Simulation summary

[GGA-PBEsol] tetragonal YCo₂P₂ (space group #139), -0.8% biaxial strain in the (100) plane: DOS near EF (about ±0.2 eV) = 0.478 states/eV per atom, spin polarization near the Fermi level = 0.26 %, largest local spin magnetic moment μ_spin = 0.584 Bohr magnetons, E(ε) − E(0) = 1.906 meV/atom, direction-averaged in-plane stress σip (positive for tension) = -2.917 GPa
[TM] rhombohedral BaCuZnIn (space group #160): DOS near EF (about ±0.2 eV) = 0.730 states/eV per atom, average Fermi velocity = 4.148 10⁵ m/s
[HSE06] cubic Rh₂ZnAl (space group #225), -1% uniaxial strain along [001]: DOS near EF (about ±0.2 eV) = 0.216 states/eV per atom, average Fermi velocity = 10.12 10⁵ m/s, E(ε) − E(0) = 0.997 meV/atom, σ_uniaxial (tensile > 0) = -2.454 GPa
[r²SCAN-L] trigonal V₂Ru (space group #164): DOS near EF (about ±0.2 eV) = 0.569 states/eV per atom
[r²SCAN] cubic WTi (space group #227): DOS near EF (about ±0.2 eV) = 1.390 states/eV per atom, Drude plasma energy ħω_p averaged over directions = 6.879 eV, bulk resistivity × MFP, directional mean = 5.091 10⁻¹⁶ Ω m²
[WC] Ga (space group Cmcm): DOS near EF (about ±0.2 eV) = 0.353 states/eV per atom, average Fermi velocity = 13.93 10⁵ m/s
[TM] AlB2-type hafnium diboride, -1.5% uniaxial strain along [11-20]: DOS near EF (about ±0.2 eV) = 0.091 states/eV per atom, E(ε) − E(0) = 4.269 meV/atom, σ_uniaxial (tensile > 0) = -9.421 GPa
[r²SCAN] cubic MgAuSb (space group #216): DOS near EF (about ±0.2 eV) = 0.139 states/eV per atom, Drude plasma energy ħω_p averaged over directions = 2.459 eV, bulk resistivity × MFP, directional mean = 53.14 10⁻¹⁶ Ω m²
[LDA] cubic ordered Ti₀.₅Hf₀.₅Zn₂ (space group #216): DOS near EF (about ±0.2 eV) = 0.941 states/eV per atom, spin polarization near the Fermi level = -28.57 %
[GGA-PBEsol] rhombohedral VFeF₆ (space group #148), -1% biaxial strain in the (0001) plane: DOS near EF (about ±0.2 eV) = 0.634 states/eV per atom, spin polarization near the Fermi level = -100 %, largest local spin magnetic moment μ_spin = 3.764 Bohr magnetons, E(ε) − E(0) = 0.265 meV/atom, direction-averaged in-plane stress σip (positive for tension) = -0.143 GPa
[rSCAN] PdIn2 (space group Fm-3m): DOS near EF (about ±0.2 eV) = 0.360 states/eV per atom, average Fermi velocity = 12.25 10⁵ m/s
[r²SCAN+SOC] Au2Ge2BiSb (space group Pm), +1% uniaxial strain along [001], other dimensions held: DOS near EF (about ±0.2 eV) = 0.437 states/eV per atom
[LDA] rock-salt InP (space group Fm-3m): DOS near EF (about ±0.2 eV) = 0.516 states/eV per atom, average Fermi velocity = 7.879 10⁵ m/s
[GAM] trigonal TiTaGaC (space group #164), +1.5% biaxial strain in the (0001) plane: DOS near EF (about ±0.2 eV) = 0.289 states/eV per atom, E(ε) − E(0) = 6.516 meV/atom, direction-averaged in-plane stress σip (positive for tension) = 5.274 GPa
[optB88-vdW] trigonal GaGe₂SbSe₅ (space group #156), on the lattice of ScGe2SbSe5: DOS near EF (about ±0.2 eV) = 0.333 states/eV per atom
[HSE06] MgNiCuZn (space group F-43m), at 5 GPa: DOS near EF (about ±0.2 eV) = 0.307 states/eV per atom, average Fermi velocity = 10.65 10⁵ m/s